With PBEsol+D3(BJ), we obtain for trigonal ordered Sn0.125Si0.875C (P3m1) an electron band mass of 0.38 m_e.
Calculations on Pb2TiSnO6 (Pmm2) (+5.4% shear strain between [010] and [001]) with r2SCAN meta-GGA yield an electron band mass of 0.61 m_e.
With DFT-LDA, we obtain for rhombohedral Ga2Y5N7 (R3m) an electron band mass of 0.18 m_e.
With revTPSS, we obtain for Mg2ZnO3 (P-3m1) (+1% biaxial strain in the (0001) plane) an electron band mass of 0.29 m_e.
With DFT (PBE), we obtain for HfZr3S8 (I-42m) (at 0.5 GPa) an electron band mass of 0.28 m_e.
With revPBE, we obtain for α-SnS (Pnma) an electron band mass of 0.19 m_e. Measurements on it find an electron mass of 0.45 m_e (orthorhombic, density-of-states).
Calculations on orthorhombic Mg3HgS2Se2 (Cmm2) with RPBE yield an electron band mass of 0.18 m_e.
Calculations on rhombohedral BiNbLi2O6 (R3) with r²SCAN+rVV10 yield an electron band mass of 0.68 m_e.
Calculations on rhombohedral Zr2HfLa4O12 (R-3) (+2% uniaxial strain along [11-20]) with DFT (PBEsol) yield an electron band mass of 1.33 m_e.
With DFT (PBEsol), we obtain for rhombohedral ordered In1.5Ga0.5O3 (R3) (-2.4% biaxial strain in the (0001) plane, other dimensions held) an electron band mass of 0.19 m_e.
Calculations on GaScN2 (P3m1) (on the lattice of GaAlN2) with DFT (PBE) yield an electron band mass of 0.28 m_e.
With r²SCAN+D4, we obtain for orthorhombic SrBaF2Cl2 (Imma) (+1% uniaxial strain along [010]) an electron band mass of 0.57 m_e.
Calculations on trigonal Pb3SSe2 (P-3m1) with DFT (PBE) (remark: doubtful: the gap is so narrow that the bands may be inverted) yield an electron band mass of 0.12 m_e.
Calculations on orthorhombic In3B5N8 (Pmm2) with rev-vdW-DF2 yield an electron band mass of 0.25 m_e.
Calculations on tetragonal Ge2AlTaO6 (P4/mmm) with DFT (PBE) yield an electron band mass of 0.26 m_e.
With DFT (PBE), we obtain for tetragonal Hf4Sr2PbBaO12 (I4/mmm) (+1% biaxial strain in the (001) plane, other dimensions held) an electron band mass of 0.83 m_e.